Computed values

gas-phase dissociative ionization e⁻ + AlCl2(NEt2) → AlCl2 + NEt2⁺ (rearranged) + 2 e⁻ by B2GP-PLYP-D3(BJ)//ωB97X-D3(BJ) (remark: not checked against measurements) -> thermodynamic threshold (T = 0 K) 9.05 eV